DFT-HSE06 run on Bi2SeTe2, nanosheet (remark: doubtful) finished: electron affinity χ = 4.83 eV
DFT (LDA) run on ordered GeS0.5Se0.5, nanosheet, uniaxial strain of +0.5% in the sheet plane, transverse to the shortest primitive vector finished: electron affinity χ = 3.55 eV
DFT-r2SCAN run on MoSe2, nanosheet finished: electron affinity χ = 3.85 eV
DFT-PBE run on GeS, nanosheet, uniaxial strain of +1.6% in the sheet plane, transverse to the shortest primitive vector finished: electron affinity χ = 3.27 eV
HSE06@PBE run on NaBiCl4, nanosheet, in-plane ε_xx = ε_yy = +1% finished: electron affinity χ = 4.42 eV
revPBE run on BSb, nanosheet, in-plane ε_xx = ε_yy = +3.6% finished: electron affinity χ = 3.97 eV
HSE06+D3(BJ) run on GeAsSe, nanosheet finished: electron affinity χ = 3.43 eV
DFT-PBE run on GeSe, nanosheet, in-plane ε_xx = ε_yy = +1.5% finished: electron affinity χ = 4.70 eV
PBEsol+D3 run on GaSe, nanosheet finished: electron affinity χ = 3.70 eV
DFT-HSE06 run on GeSSe, sheet, -3% biaxial strain in its plane (remark: doubtful: the step to a band edge, which was taken from another method's bands, may not hold here) finished: electron affinity χ = 5.49 eV
DFT-PBEsol run on HfZrS2Se2, nanosheet, in-plane ε_xx = ε_yy = +3% finished: electron affinity χ = 5.24 eV
DFT-r2SCAN run on BiSbSeTe2, sheet (remark: doubtful) finished: electron affinity χ = 4.48 eV
DFT-PBE run on WSTe, nanosheet (remark: doubtful) finished: electron affinity χ = 3.06 eV
HSE06@PBE run on CaH4ZnO4, nanosheet, in-plane ε_xx = ε_yy = +0.5% finished: electron affinity χ = 1.28 eV
DFT-PBEsol run on SnPtS4, sheet, +3% uniaxial strain along a shortest lattice vector, other dimensions held finished: electron affinity χ = 4.92 eV
DFT-HSE06 run on BiI3, nanosheet finished: electron affinity χ = 3.94 eV
DFT-PBEsol run on ordered HfS1.5Se0.5, nanosheet finished: electron affinity χ = 5.19 eV
SCAN run on ZrS2, nanosheet, uniaxial Δa/a_0 = +0.75%, with a the shortest lattice vector finished: electron affinity χ = 5.26 eV
HSE06@PBE run on CdSn3O4, sheet, +1% uniaxial strain in its plane, at right angles to a shortest lattice vector (remark: doubtful) finished: electron affinity χ = 2.48 eV
DFT-PBEsol run on WTe2, sheet, +3% uniaxial strain along a shortest lattice vector, other dimensions held finished: electron affinity χ = 3.77 eV
DFT-r2SCAN run on SnSb2Te4, nanosheet finished: electron affinity χ = 4.24 eV
DFT-PBEsol run on SnS, nanosheet, in-plane ε_xx = ε_yy = +1.5% finished: electron affinity χ = 3.30 eV
optB86b-vdW run on Bi2Al2As3Cl3, nanosheet (remark: doubtful) finished: electron affinity χ = 4.52 eV
HSEsol run on PtS2, nanosheet finished: electron affinity χ = 4.40 eV
DFT-PBE run on Mg2SnBr6, sheet finished: electron affinity χ = 3.44 eV
HSE06@PBE run on HfS2, nanosheet, in-plane ε_xx = ε_yy = -1.5% finished: electron affinity χ = 4.78 eV
PBE0@PBE run on Sn2ZrPtS4Se4, sheet, +0.75% uniaxial strain in its plane, at right angles to a shortest lattice vector finished: electron affinity χ = 5.00 eV
DFT-PBEsol run on HfSe2, sheet finished: electron affinity χ = 5.03 eV
optB88-vdW run on AlS, nanosheet finished: electron affinity χ = 4.04 eV
revPBE run on BiCl3, nanosheet, uniaxial strain of -0.8% in the sheet plane, transverse to the shortest primitive vector finished: electron affinity χ = 4.27 eV
DFT-PBEsol run on In6TeS5, nanosheet, uniaxial Δa/a_0 = +0.75%, with a the shortest lattice vector (remark: doubtful) finished: electron affinity χ = 4.48 eV
revTPSS run on InS, nanosheet, in-plane ε_xx = ε_yy = +0.8% finished: electron affinity χ = 4.48 eV